DFT results

SrPbNiWO6 (space group F-43m) was studied in PET-OMat-S (machine-learned potential) (remark: doubtful: the cell and its end members may not have kept one structure), where its energy of mixing from Pb2NiWO6 and Sr2NiWO6 in the Fm-3m structure equals -0.818 meV/atom.